Task: estimate the r2SCAN+rVV10 result for PdTe$_2$ (Cmc2$_1$).
Answer: colour parameter L* 86, a* coordinate in CIELAB color space -2, CIELAB b* 0.00 and C* (CIELAB color) 2

Task: estimate the r²SCAN result for Al$_{11}$Ni$_4$ (P$\bar{1}$).
Answer: colour parameter L* 84, a* coordinate in CIELAB color space 0.00, CIELAB b* 3 and C* (CIELAB color) 3

Task: estimate the r²SCAN result for InPd$_{12}$Y$_4$ (Im$\bar{3}$m).
Answer: colour parameter L* 80, a* coordinate in CIELAB color space 1, CIELAB b* 3 and C* (CIELAB color) 3

Task: estimate the r²SCAN result for MoPt2Ge2Si (Pmc21).
Answer: colour parameter L* 73, a* coordinate in CIELAB color space 1, CIELAB b* 0.00 and C* (CIELAB color) 1

Task: estimate the r²SCAN result for AlNiSi (R$\bar{3}$m).
Answer: colour parameter L* 67, a* coordinate in CIELAB color space 3, CIELAB b* -13 and C* (CIELAB color) 13

Task: estimate the r²SCAN result for Ge$_2$HfSc$_2$ (P4/mbm).
Answer: colour parameter L* 73, a* coordinate in CIELAB color space -1, CIELAB b* 4 and C* (CIELAB color) 4

Task: estimate the r2SCAN+rVV10 result for orthorhombic CuSe.
Answer: colour parameter L* 67, a* coordinate in CIELAB color space -6, CIELAB b* 6 and C* (CIELAB color) 8

Q: What does r²SCAN give for AuLa$_2$Zn$_2$ (C2/m)?
A: The colour parameter L* is 82, the a* coordinate in CIELAB color space is -1, the CIELAB b* is 7 and the C* (CIELAB color) is 7.

Q: What does r²SCAN give for CaInNi (C2/m)?
A: The colour parameter L* is 78, the a* coordinate in CIELAB color space is 2, the CIELAB b* is 5 and the C* (CIELAB color) is 5.

Task: estimate the r²SCAN result for Zr2Ru5GeSi2 (P4/mbm).
Answer: colour parameter L* 74, a* coordinate in CIELAB color space 4, CIELAB b* -3 and C* (CIELAB color) 5

Task: estimate the r²SCAN result for In$_2$Pd$_5$Pt$_2$ (C2/m).
Answer: colour parameter L* 81, a* coordinate in CIELAB color space 1, CIELAB b* 4 and C* (CIELAB color) 4

Task: estimate the r²SCAN result for CuGaScTi (F$\bar{4}$3m).
Answer: colour parameter L* 70, a* coordinate in CIELAB color space 4, CIELAB b* -2 and C* (CIELAB color) 5